Relaxed structures from a DFT study of an N dangling bond (backed by two Ga and one Al) near the interface of Si3N4 on the polar faces of Al0.25Ga0.75N

They can include metastable forms and reference structures, such as a clean host or a free molecule. Learned potentials proposed many of the starting structures, and made any amorphous part.

A reaction's end (Al20Ga55H21N146Si50), relaxed in r2SCAN:
292
Lattice="11.4786 0 0 -0.4415 11.4701 0 -0.3003 -0.2072 23.7841" pbc="T T T"
N 10.215 1.186 0.448
N 0.051 6.613 0.537
N 7.539 10.412 0.538
N 9.171 4.402 0.689
N 6.983 1.993 0.786
N 3.819 2.713 0.841
N 0.748 3.515 0.837
N 6.087 5.015 0.773
N 2.123 8.887 0.837
N 10.586 9.656 0.791
N 4.269 11.083 0.791
N 1.643 0.404 0.941
N 3.107 5.8 0.936
N 8.319 7.323 0.919
N 5.238 8.039 0.866
Ga 6.61 0.218 1.242
Ga 8.734 2.483 1.218
Al 9.226 10.951 1.221
Al 0.41 1.664 1.343
Ga 10.167 7.823 1.338
Ga 5.676 3.172 1.403
Ga 10.95 4.853 1.405
Al 4.77 6.269 1.44
Ga 1.801 7.04 1.373
Ga 7.01 8.706 1.359
Al 0.856 10.182 1.431
Ga 3.36 0.896 1.456
Ga 2.577 4.097 1.46
Ga 7.822 5.538 1.48
Ga 3.905 9.323 1.485
N 8.797 2.508 3.23
N 9.219 10.921 3.152
N 6.551 0.173 3.252
N 0.362 1.745 3.26
N 10.964 4.839 3.312
N 10.108 7.835 3.277
N 6.958 8.626 3.317
N 0.865 10.071 3.328
N 3.492 0.952 3.392
N 5.658 3.311 3.356
N 2.575 4.054 3.405
N 7.822 5.532 3.386
N 4.83 6.322 3.36
N 1.737 7.106 3.366
N 3.898 9.31 3.405
Ga 1.688 0.441 3.923
Ga 10.094 1.224 3.906
Ga 6.999 1.979 3.871
Al 3.047 5.827 3.922
Ga 8.316 7.353 3.93
Ga 10.541 9.649 3.904
Ga 7.455 10.421 3.91
Ga 3.902 2.751 3.99
Ga 0.805 3.509 3.963
Ga 9.203 4.271 3.953
Al 6.083 5.044 3.975
Ga -0.029 6.601 3.991
Al 5.238 8.081 3.963
Al 2.144 8.849 3.993
Ga 4.373 11.138 3.984
N 3.001 5.842 5.846
N 1.695 0.455 5.891
N 10.098 1.217 5.866
N 6.988 1.942 5.862
N 3.896 2.747 5.929
N 0.776 3.539 5.917
N 9.254 4.293 5.899
N 6.105 5.036 5.857
N -0.031 6.555 5.938
N 8.331 7.363 5.875
N 5.207 8.128 5.854
N 2.169 8.847 5.891
N 10.534 9.649 5.857
N 7.425 10.448 5.875
N 4.382 11.125 5.949
Al 6.554 0.205 6.507
Ga 3.463 0.954 6.549
Ga 0.382 1.731 6.549
Ga 8.758 2.487 6.492
Ga 5.676 3.247 6.52
Ga 2.572 4.048 6.522
Al 10.983 4.797 6.52
Ga 7.874 5.559 6.481
Ga 4.78 6.323 6.506
Al 1.723 7.092 6.49
Ga 10.107 7.872 6.514
Ga 6.981 8.644 6.487
Al 3.906 9.363 6.499
Ga 0.831 10.139 6.539
Ga 9.207 10.91 6.522
N 6.541 0.211 8.415
N 8.757 2.498 8.439
N 10.992 4.79 8.416
N 7.828 5.556 8.421
N 1.727 7.094 8.38
N 6.947 8.625 8.434
N 3.928 9.328 8.395
N 3.427 0.995 8.515
N 0.416 1.698 8.521
N 5.636 3.28 8.482
N 2.613 4.005 8.483
N 4.829 6.317 8.468
N 10.104 7.909 8.459
N 0.845 10.187 8.513
N 9.211 10.912 8.478
Ga 9.197 4.309 9.021
Al 6.108 5.032 9.044
Ga -0.041 6.604 9.025
Ga 8.315 7.36 9.011
Al 5.225 8.091 9.025
Ga 10.086 1.233 9.102
Ga 6.982 1.992 9.086
Al 3.902 2.753 9.096
Ga 0.842 3.515 9.13
Ga 3.024 5.814 9.09
Ga 2.159 8.857 9.105
Ga 7.428 10.407 9.078
Ga 4.316 11.131 9.059
Al 1.719 0.45 9.159
Ga 10.558 9.69 9.181
N 9.19 4.315 10.948
N 6.127 5.004 10.943
N 8.341 7.384 10.922
N 5.212 8.09 10.914
N 10.066 1.297 11.049
N 3.903 2.764 10.998
N 2.967 5.845 11.04
N -0.021 6.647 10.95
N 7.429 10.412 11.043
N 4.268 11.049 11.003
N 1.685 0.453 11.084
N 7.039 1.979 11.06
N 0.818 3.497 11.132
N 2.182 8.808 11.077
N 10.556 9.754 11.205
Ga 10.964 4.869 11.525
Ga 6.465 0.167 11.601
Al 0.352 1.707 11.649
Al 8.784 2.581 11.579
Ga 5.669 3.229 11.629
Ga 7.858 5.625 11.586
Ga 4.785 6.278 11.565
Ga 10.093 7.903 11.611
Ga 6.982 8.598 11.569
Al 3.929 9.269 11.609
Ga 3.474 0.967 11.707
Al 1.668 7.073 11.678
Ga 2.606 4.059 11.783
Ga 9.129 11.026 11.755
Ga 0.943 10.119 11.864
H 0.228 1.51 13.227
H 3.699 1.114 13.284
N 6.098 0.011 13.438
N 8.935 2.951 13.387
N 10.787 5.209 13.454
N 8.07 5.784 13.506
N 5.012 6.124 13.466
N 9.983 7.828 13.509
N 6.976 8.301 13.462
N 1.388 7.156 13.553
N 4.056 8.701 13.565
N 5.578 3.145 13.73
N 2.957 4.284 13.659
N 9.018 -0.001 13.811
N 1.568 9.835 13.817
H 6.553 3.396 13.94
H -0.021 4.543 13.871
Si 9.141 4.573 13.937
Si 8.385 7.431 14.029
H 4.253 9.638 13.956
Si -0.221 6.849 14.123
Si 5.49 7.635 14.066
Si 4.56 4.665 14.216
H 0.445 2.659 14.298
Si 2.379 8.349 14.323
H 9.323 10.978 14.359
Si 5.616 1.347 14.468
Si 6.958 11.179 14.509
Si 8.838 1.724 14.568
N 0.552 3.399 15.005
Si 2.176 3.906 15.122
Si 0.888 10.609 15.111
N 7.265 1.389 15.163
N 1.524 0.811 15.377
N 10.663 10.656 15.536
N 9.199 4.327 15.605
N 3.373 2.745 15.71
N 8.451 7.876 15.745
N 4.666 0.472 15.79
N 10.096 1.846 15.769
N 5.691 7.677 15.782
N 6.594 10.193 15.833
N -0.392 6.798 15.878
Si 10.615 3.466 16.028
N 4.712 4.844 15.95
N 2.803 8.053 16.015
Si -0.102 0.816 16.14
Si 3.024 1.183 16.142
H 9.039 5.122 16.209
N 1.95 5.259 16.254
Si 7.031 8.61 16.366
Si 4.544 3.351 16.842
Si 9.801 7.596 16.764
Si 4.364 7.941 16.766
N 1.272 10.027 16.751
Si 5.273 10.874 16.821
H 6.436 2.073 16.96
Si 0.498 5.756 17.009
Si 3.445 5.401 17.06
Si -0.377 10.207 17.158
N 4.231 9.586 17.403
N 11.065 4.217 17.473
Si 2.497 9.176 17.458
N 5.696 2.374 17.601
H 6.789 6.068 17.714
N 2.587 1.358 17.787
N 10.296 8.924 17.811
N -0.152 0.325 17.866
N 9.384 6.449 17.961
N 4.05 6.707 17.966
N 6.836 0.116 18.107
N 3.499 4.011 18.059
N 7.057 8.789 18.095
H 2.019 0.628 18.189
H 8.768 2.137 18.427
N 0.601 6.749 18.448
Si 7.91 6.007 18.661
Si 2.685 2.733 18.792
Si 10.048 3.895 18.91
Si 7.334 10.367 18.888
Si 5.874 1.283 19.04
N 9.622 2.213 18.978
N 8.344 4.444 19.205
Si 10.566 6.517 19.231
N 2.078 8.86 19.19
Si 10.353 0.696 19.282
N 8.974 10.688 19.379
Si 10.088 9.317 19.508
Si 4.27 6.28 19.687
Si 6.489 8.161 19.669
N 1.327 3.043 19.83
Si 1.604 7.276 19.795
N 4.967 -0.086 19.854
N 3.856 2.273 19.948
N 10.924 4.98 19.94
N 5.423 4.892 20.03
N 2.558 5.865 20.134
N 7.476 6.854 20.141
N 9.887 7.78 20.185
N 4.873 7.913 20.171
N 2.116 0.331 20.343
N 6.417 2.466 20.262
Si 7.105 4.046 20.303
N 6.672 9.74 20.369
Si 1.681 10.073 20.437
Si 1.132 4.663 20.468
N -0.061 9.896 20.485
Si 4.898 3.358 20.628
Si 3.75 0.725 20.66
Si 4.782 9.733 20.711
Si 1.114 1.61 20.902
N 10.976 0.974 20.989
H -0.413 10.731 20.974
H 7.779 0.809 21.336
Si 8.699 7.294 21.295
N 0.696 7.368 21.416
H 0.162 8.238 21.381
N 3.055 9.871 21.543
N 8.356 0.322 22.027
N 7.344 4.331 22.043
N 0.778 4.828 22.183
N 9.547 6.026 22.228
N 4.017 0.935 22.34
N 4.492 3.637 22.275
N 8.173 8.673 22.253
N 5.382 10.102 22.338
Si 7.126 10.165 22.32
Si 9.779 1.272 22.394
N 1.651 2.297 22.397
N 10.1 3.05 22.385
H 5.455 6.127 22.402
Si -0.148 6.237 22.505
Si 8.948 4.391 22.704
Si 5.754 4.739 22.807
Si 3.918 10.808 22.836
Si 3.398 2.41 22.908
Si 0.361 3.352 22.898
H 8.685 8.658 23.122
H 4.894 7.88 23.629
H 1.893 8.666 23.599
H 10.426 9.467 23.561
H 7.964 7.049 23.692

A reaction's end (Al20Ga55H21N146Si50), relaxed in r2SCAN:
292
Lattice="11.4786 0 0 -0.4415 11.4701 0 -0.3003 -0.2072 23.7841" pbc="T T T"
H 7.268 10.32 0.016
N 10.196 1.202 0.473
N 0.042 6.632 0.538
N 9.174 4.409 0.679
N 6.989 1.982 0.78
N 3.831 2.717 0.833
N 0.749 3.523 0.836
N 6.089 5.029 0.766
N 2.125 8.9 0.835
N 10.562 9.682 0.815
N 4.303 11.081 0.775
N 1.635 0.418 0.941
N 3.101 5.807 0.941
N 8.303 7.372 0.915
N 5.243 8.044 0.905
N 7.467 10.424 1.001
Ga 8.741 2.499 1.239
Ga 10.14 7.859 1.327
Al 9.249 10.969 1.308
Ga 6.536 0.28 1.421
Ga 3.358 0.895 1.434
Al 0.404 1.68 1.351
Ga 5.687 3.19 1.395
Ga 10.951 4.874 1.397
Ga 7.835 5.573 1.442
Al 4.763 6.271 1.446
Ga 1.791 7.05 1.37
Al 0.839 10.189 1.407
Ga 2.578 4.099 1.453
Ga 6.986 8.634 1.537
Ga 3.901 9.332 1.491
N 8.789 2.516 3.249
N 9.227 10.938 3.227
N 0.357 1.756 3.267
N 10.964 4.847 3.309
N 10.102 7.843 3.287
N 0.86 10.077 3.318
N 6.526 0.207 3.367
N 3.49 0.956 3.38
N 5.661 3.322 3.353
N 2.575 4.058 3.401
N 7.824 5.548 3.365
N 4.824 6.33 3.368
N 1.735 7.113 3.367
N 6.947 8.614 3.446
N 3.896 9.321 3.416
Ga 1.683 0.446 3.916
Ga 10.097 1.242 3.938
Ga 6.997 2.014 3.928
Ga 9.201 4.287 3.948
Al 3.041 5.83 3.921
Ga 10.546 9.65 3.925
Ga 3.902 2.755 3.985
Ga 0.804 3.519 3.962
Al 6.086 5.058 3.97
Ga -0.033 6.61 3.988
Ga 8.332 7.344 3.972
Al 5.215 8.079 4.01
Al 2.136 8.857 3.992
Ga 7.455 10.435 3.964
Ga 4.343 11.145 4.03
N 2.998 5.844 5.847
N 1.693 0.461 5.889
N 10.096 1.228 5.891
N 6.987 1.958 5.899
N 3.895 2.751 5.927
N 0.774 3.545 5.917
N 9.252 4.3 5.898
N 6.106 5.043 5.856
N -0.031 6.559 5.939
N 8.335 7.361 5.909
N 5.191 8.13 5.889
N 2.163 8.853 5.894
N 10.536 9.652 5.877
N 7.422 10.456 5.917
N 4.369 11.13 5.982
Al 6.547 0.213 6.528
Ga 8.761 2.499 6.51
Ga 5.669 3.259 6.531
Ga 2.569 4.052 6.521
Al 10.982 4.802 6.52
Ga 7.873 5.558 6.495
Ga 4.773 6.32 6.515
Al 1.721 7.096 6.489
Ga 10.113 7.874 6.529
Ga 6.976 8.644 6.501
Al 3.893 9.366 6.521
Ga 0.831 10.146 6.547
Ga 9.21 10.916 6.539
Ga 3.453 0.964 6.561
Ga 0.384 1.738 6.556
N 6.536 0.216 8.432
N 10.992 4.791 8.416
N 7.827 5.553 8.43
N 1.726 7.096 8.379
N 6.945 8.626 8.445
N 3.922 9.329 8.411
N 3.422 1.001 8.524
N 0.417 1.7 8.527
N 8.758 2.502 8.452
N 5.631 3.284 8.49
N 2.611 4.007 8.482
N 4.827 6.315 8.474
N 10.106 7.911 8.471
N 0.846 10.192 8.52
N 9.212 10.914 8.491
Ga 9.199 4.312 9.027
Al 6.107 5.032 9.049
Ga -0.039 6.603 9.025
Ga 8.315 7.36 9.013
Al 5.222 8.091 9.028
Ga 10.087 1.235 9.108
Ga 6.981 1.998 9.091
Al 3.898 2.757 9.101
Ga 0.842 3.517 9.131
Ga 3.021 5.815 9.089
Ga 2.154 8.857 9.111
Ga 7.428 10.408 9.082
Ga 4.309 11.134 9.064
Al 1.718 0.454 9.168
Ga 10.559 9.693 9.188
N 6.128 5.001 10.943
N -0.017 6.642 10.948
N 8.343 7.381 10.922
N 5.21 8.087 10.915
N 3.902 2.765 11.001
N 9.194 4.313 10.951
N 2.964 5.842 11.036
N 7.43 10.411 11.044
N 4.262 11.049 11.004
N 1.687 0.454 11.094
N 10.068 1.296 11.053
N 7.039 1.981 11.062
N 0.818 3.495 11.131
N 2.179 8.806 11.079
N 10.558 9.755 11.207
Ga 10.966 4.867 11.526
Ga 6.464 0.167 11.589
Al 8.786 2.579 11.578
Ga 5.669 3.23 11.63
Ga 7.86 5.62 11.582
Ga 4.783 6.273 11.555
Ga 10.098 7.901 11.601
Ga 6.983 8.596 11.562
Al 3.928 9.268 11.606
Ga 3.476 0.969 11.71
Al 0.351 1.707 11.653
Al 1.669 7.071 11.675
Ga 2.604 4.058 11.782
Ga 9.13 11.025 11.755
Ga 0.943 10.117 11.868
H 0.227 1.509 13.231
H 3.721 1.124 13.289
N 6.092 0.008 13.42
N 8.941 2.945 13.385
N 6.978 8.284 13.449
N 10.792 5.202 13.452
N 8.073 5.771 13.497
N 5.005 6.111 13.453
N 1.393 7.152 13.547
N 9.991 7.819 13.495
N 4.056 8.694 13.555
N 5.574 3.143 13.725
N 2.951 4.277 13.656
N 9.02 -0.003 13.802
N 1.572 9.832 13.815
H 6.547 3.394 13.941
H -0.018 4.535 13.871
Si 9.146 4.566 13.934
H 4.259 9.629 13.949
Si 8.393 7.416 14.005
Si 5.487 7.62 14.042
Si -0.215 6.842 14.115
Si 4.554 4.657 14.211
H 0.442 2.651 14.293
Si 2.381 8.344 14.315
Si 5.603 1.344 14.446
H 9.319 10.972 14.354
Si 6.955 11.184 14.484
Si 8.837 1.722 14.565
N 0.549 3.389 15.002
N 7.258 1.385 15.144
Si 2.171 3.899 15.119
Si 0.893 10.605 15.109
N 1.523 0.807 15.376
N 10.667 10.649 15.532
N 9.2 4.322 15.602
N 3.368 2.739 15.707
N 8.462 7.858 15.713
N 4.656 0.465 15.769
N 10.092 1.837 15.769
N 5.686 7.656 15.754
N 6.586 10.178 15.788
N 4.707 4.838 15.943
N -0.385 6.793 15.868
Si 10.614 3.458 16.027
N 2.804 8.047 16.006
Si -0.103 0.809 16.136
Si 3.021 1.179 16.142
H 9.042 5.117 16.207
N 1.948 5.255 16.245
Si 7.033 8.589 16.295
Si 9.803 7.585 16.749
Si 4.368 7.93 16.748
Si 4.537 3.347 16.838
N 1.281 10.023 16.75
Si 5.266 10.865 16.777
H 6.424 2.069 16.925
Si 0.498 5.753 17.004
Si 3.441 5.396 17.052
Si -0.37 10.199 17.152
N 4.242 9.577 17.386
N 11.072 4.21 17.468
Si 2.506 9.166 17.452
N 5.697 2.369 17.581
H 6.809 6.044 17.692
N 2.592 1.353 17.791
N 10.296 8.917 17.794
N -0.148 0.317 17.862
N 9.397 6.434 17.942
N 6.852 0.122 18.032
N 4.052 6.703 17.952
N 7.081 8.768 18.009
N 3.491 4.006 18.054
H 2.032 0.618 18.195
N 0.604 6.747 18.442
H 8.746 2.139 18.499
Si 7.926 5.992 18.648
Si 7.37 10.361 18.736
Si 2.668 2.735 18.792
Si 10.06 3.886 18.907
Si 5.916 1.279 19.009
N 9.64 2.206 18.98
N 8.353 4.428 19.197
Si 10.566 6.512 19.225
N 2.105 8.85 19.19
Si 10.359 0.685 19.277
N 8.976 10.671 19.362
Si 10.108 9.296 19.497
Si 6.499 8.126 19.573
Si 4.272 6.279 19.675
N 4.977 -0.06 19.811
N 1.292 3.028 19.822
Si 1.603 7.269 19.795
N 10.927 4.978 19.933
N 3.805 2.307 19.983
N 5.423 4.906 20.018
N 2.562 5.861 20.13
N 7.497 6.863 20.102
N 4.891 7.925 20.126
N 6.396 2.479 20.232
N 9.9 7.771 20.172
N 6.637 9.755 20.174
Si 7.108 4.047 20.295
N 2.139 0.32 20.365
Si 1.715 10.065 20.435
Si 1.122 4.655 20.469
N -0.03 9.89 20.453
Si 4.891 3.374 20.611
Si 3.772 0.745 20.651
Si 4.779 9.739 20.657
Si 1.124 1.598 20.908
N 10.985 0.937 20.997
H -0.39 10.703 20.968
Si 8.694 7.375 21.323
N 0.705 7.37 21.417
H 0.163 8.235 21.376
N 3.136 9.879 21.53
Si 7.259 10.095 21.773
N 8.364 0.286 22.013
N 7.347 4.323 22.034
N 0.773 4.83 22.183
N 9.546 6.031 22.217
N 8.207 8.749 22.176
H 7.56 0.833 22.343
N 4.07 0.944 22.331
N 4.506 3.651 22.268
N 5.529 10.149 22.262
Si 9.805 1.258 22.372
N 1.665 2.298 22.395
N 10.106 3.038 22.377
H 5.473 6.145 22.394
Si -0.163 6.244 22.501
Si 8.956 4.407 22.688
Si 5.763 4.754 22.796
Si 4.048 10.83 22.81
Si 3.421 2.415 22.896
Si 0.368 3.352 22.897
H 1.9 8.672 23.597
H 10.209 9.451 23.575
H 7.946 7.323 23.688
H 4.972 7.896 23.668

A reaction's end (Al20Ga55H21N146Si50), relaxed in r2SCAN:
292
Lattice="11.4786 0 0 -0.4415 11.4701 0 -0.3003 -0.2072 23.7841" pbc="T T T"
N 10.199 1.208 0.505
N 0.042 6.622 0.538
N 7.525 10.415 0.632
N 9.17 4.4 0.69
N 6.991 1.99 0.784
N 3.825 2.717 0.838
N 0.755 3.522 0.842
N 6.087 5.02 0.777
N 2.115 8.888 0.83
N 10.576 9.673 0.807
N 4.269 11.072 0.771
N 1.636 0.417 0.937
N 3.108 5.806 0.948
N 8.322 7.343 0.931
N 5.24 8.023 0.896
Ga 8.738 2.501 1.241
Ga 6.592 0.239 1.29
Ga 10.148 7.848 1.327
Al 9.242 10.955 1.27
Al 0.407 1.68 1.363
Ga 5.685 3.178 1.4
Ga 10.947 4.866 1.401
Ga 1.786 7.039 1.374
Ga 7.027 8.675 1.421
Al 0.841 10.188 1.411
Ga 3.351 0.905 1.455
Ga 2.576 4.1 1.463
Ga 7.833 5.564 1.453
Al 4.768 6.247 1.481
Ga 3.887 9.314 1.485
N 8.791 2.513 3.247
N 9.215 10.927 3.187
N 6.543 0.179 3.273
N 0.361 1.75 3.273
N 10.963 4.842 3.312
N 10.108 7.841 3.286
N 0.862 10.076 3.318
N 3.492 0.954 3.389
N 5.659 3.313 3.356
N 2.574 4.055 3.408
N 7.821 5.541 3.374
N 4.826 6.319 3.384
N 1.735 7.108 3.369
N 6.948 8.63 3.355
N 3.895 9.312 3.401
Ga 1.685 0.441 3.926
Ga 10.092 1.233 3.922
Ga 6.997 1.989 3.889
Al 3.039 5.827 3.932
Ga 8.323 7.352 3.938
Ga 10.543 9.648 3.913
Ga 7.452 10.427 3.935
Ga 3.902 2.754 3.991
Ga 0.802 3.516 3.968
Ga 9.2 4.283 3.952
Al 6.09 5.045 3.979
Ga -0.035 6.606 3.991
Al 5.229 8.08 3.981
Al 2.136 8.852 3.991
Ga 4.363 11.139 3.995
N 1.694 0.458 5.892
N 10.096 1.223 5.878
N 6.985 1.946 5.872
N 3.894 2.75 5.93
N 0.773 3.543 5.921
N 9.251 4.299 5.9
N 6.106 5.038 5.86
N 2.997 5.844 5.852
N -0.033 6.558 5.94
N 8.329 7.366 5.883
N 5.199 8.131 5.865
N 2.165 8.851 5.89
N 10.534 9.654 5.866
N 7.421 10.453 5.89
N 4.377 11.128 5.954
Al 6.549 0.209 6.516
Ga 8.756 2.494 6.498
Ga 5.673 3.251 6.526
Ga 2.569 4.05 6.526
Al 10.981 4.801 6.522
Ga 7.873 5.562 6.487
Ga 4.776 6.323 6.509
Al 1.719 7.096 6.492
Ga 10.107 7.875 6.518
Ga 6.978 8.645 6.493
Al 3.899 9.366 6.506
Ga 0.83 10.143 6.544
Ga 9.207 10.915 6.53
Ga 3.458 0.959 6.553
Ga 0.381 1.736 6.554
N 6.536 0.216 8.421
N 8.754 2.503 8.443
N 10.99 4.793 8.417
N 7.826 5.559 8.424
N 1.724 7.099 8.38
N 6.944 8.629 8.437
N 3.923 9.332 8.399
N 3.423 1 8.518
N 0.415 1.702 8.525
N 5.632 3.284 8.485
N 2.61 4.008 8.485
N 4.826 6.32 8.469
N 10.102 7.913 8.462
N 0.844 10.192 8.516
N 9.209 10.916 8.483
Ga 9.196 4.313 9.024
Al 6.106 5.035 9.044
Ga -0.043 6.607 9.025
Ga 8.313 7.363 9.011
Al 5.221 8.094 9.025
Ga 10.084 1.237 9.105
Ga 6.98 1.998 9.088
Al 3.898 2.757 9.1
Ga 0.839 3.519 9.133
Ga 3.02 5.818 9.09
Ga 2.154 8.86 9.109
Ga 7.426 10.41 9.08
Ga 4.31 11.135 9.061
Al 1.716 0.455 9.163
Ga 10.556 9.694 9.184
N 9.19 4.318 10.948
N 6.125 5.007 10.941
N -0.021 6.649 10.948
N 8.339 7.387 10.92
N 5.208 8.094 10.912
N 3.899 2.769 11
N 2.963 5.848 11.038
N 7.427 10.416 11.041
N 4.262 11.053 11.002
N 1.683 0.458 11.088
N 10.064 1.3 11.05
N 7.036 1.984 11.06
N 0.814 3.5 11.133
N 2.178 8.811 11.078
N 10.554 9.759 11.204
Ga 10.962 4.873 11.528
Ga 6.462 0.172 11.593
Al 8.783 2.585 11.579
Ga 5.666 3.235 11.629
Ga 7.857 5.627 11.583
Ga 4.782 6.28 11.559
Ga 10.093 7.906 11.605
Ga 6.979 8.601 11.564
Al 3.926 9.273 11.607
Ga 3.472 0.972 11.708
Al 0.349 1.711 11.652
Al 1.665 7.077 11.679
Ga 2.601 4.063 11.784
Ga 9.126 11.03 11.755
Ga 0.94 10.122 11.867
H 0.225 1.511 13.23
H 3.705 1.125 13.285
N 6.091 0.017 13.426
N 8.936 2.954 13.385
N 10.786 5.213 13.456
N 8.069 5.783 13.499
N 5.005 6.125 13.457
N 9.984 7.83 13.499
N 6.974 8.297 13.452
N 1.387 7.161 13.553
N 4.053 8.704 13.558
N 5.569 3.152 13.728
N 2.945 4.292 13.66
N 9.015 0.003 13.805
N 1.566 9.84 13.817
H 6.542 3.404 13.941
H -0.023 4.546 13.874
Si 9.14 4.576 13.936
Si 8.387 7.43 14.015
H 4.254 9.64 13.951
Si -0.223 6.855 14.124
Si 5.485 7.634 14.054
Si 4.549 4.671 14.213
H 0.441 2.661 14.3
Si 2.378 8.354 14.32
H 9.315 10.979 14.357
Si 5.605 1.353 14.454
Si 6.952 11.187 14.494
Si 8.834 1.73 14.566
N 0.546 3.4 15.008
Si 2.165 3.916 15.125
Si 0.886 10.609 15.113
N 7.257 1.394 15.151
N 1.52 0.812 15.38
N 10.66 10.656 15.536
N 9.193 4.329 15.604
N 3.363 2.754 15.71
N 8.455 7.872 15.723
N 4.654 0.477 15.774
N 10.09 1.848 15.769
N 5.685 7.674 15.767
N 6.582 10.189 15.804
N 4.699 4.854 15.945
N -0.397 6.812 15.879
Si 10.61 3.47 16.031
N 2.805 8.062 16.01
Si -0.107 0.816 16.134
Si 3.019 1.191 16.142
H 9.029 5.124 16.208
N 1.936 5.27 16.256
Si 7.032 8.604 16.329
Si 4.534 3.363 16.839
Si 9.79 7.602 16.765
Si 4.367 7.945 16.761
N 1.267 10.024 16.754
Si 5.264 10.878 16.792
H 6.415 2.075 16.93
Si 0.482 5.77 17.017
Si 3.433 5.413 17.057
Si -0.382 10.207 17.16
N 4.233 9.592 17.404
N 11.059 4.229 17.471
Si 2.497 9.175 17.456
N 5.69 2.383 17.585
H 6.799 6.047 17.682
N 2.593 1.363 17.792
N 10.273 8.938 17.816
N -0.148 0.329 17.86
N 9.383 6.457 17.962
N 4.042 6.717 17.961
N 7.084 8.768 18.042
N 6.83 0.13 18.055
N 3.49 4.021 18.055
H 2.016 0.636 18.187
H 8.767 2.149 18.429
N 0.579 6.769 18.456
Si 7.904 6.007 18.651
Si 2.666 2.751 18.788
Si 7.309 10.356 18.818
Si 10.044 3.909 18.908
Si 5.915 1.3 19.02
N 9.63 2.223 18.965
N 8.341 4.442 19.196
N 2.088 8.863 19.194
Si 10.362 0.711 19.264
Si 10.541 6.54 19.254
N 8.948 10.712 19.377
Si 10.067 9.319 19.518
Si 6.495 8.154 19.636
Si 4.262 6.29 19.684
N 1.295 3.049 19.815
Si 1.59 7.28 19.797
N 4.98 -0.045 19.861
N 10.916 4.993 19.938
N 3.803 2.318 19.981
N 5.41 4.913 20.028
N 2.547 5.871 20.13
N 7.469 6.844 20.116
N 6.393 2.493 20.237
N 9.85 7.798 20.213
N 4.868 7.917 20.16
N 6.586 9.759 20.241
Si 7.102 4.062 20.3
N 2.127 0.333 20.356
Si 1.683 10.076 20.428
Si 1.115 4.669 20.466
N -0.059 9.909 20.461
Si 3.751 0.763 20.646
Si 4.889 3.382 20.618
Si 4.821 9.761 20.601
Si 1.114 1.621 20.894
N 10.982 0.977 20.98
H -0.408 10.741 20.961
H 8.672 -0.101 21.057
Si 8.645 7.326 21.355
N 0.683 7.375 21.417
H 0.135 8.235 21.38
N 3.096 9.88 21.535
N 7.341 4.328 22.043
N 8.586 0.07 22.063
N 0.775 4.832 22.184
N 9.546 5.998 22.218
N 4.047 0.955 22.331
N 4.5 3.651 22.276
N 8.065 8.559 22.322
Si 9.826 1.237 22.442
N 1.662 2.304 22.391
N 10.111 3.026 22.405
H 5.462 6.138 22.407
N 5.428 10.03 22.367
Si -0.173 6.235 22.5
Si 7.313 10.047 22.584
Si 8.954 4.388 22.699
Si 5.763 4.747 22.808
H 5.248 9.111 22.777
Si 3.875 10.841 22.821
Si 3.405 2.433 22.903
Si 0.367 3.355 22.901
H 1.875 8.652 23.591
H 10.262 9.436 23.567
H 7.989 7.308 23.695
H 4.878 7.666 23.67
